At the r2SCAN+D3(BJ) level, LuNbO4 [F-43m] shows a total (electronic + ionic) dielectric constant of 3.8. Measurements on LuNbO4 (C2/c) find a static permittivity of 17.4 (ceramic, microwave frequency (GHz)).
At the mBJ level, orthorhombic Li₂TaNbO₆ [Imm2] shows a calculated E_g^dir of 3.748 eV.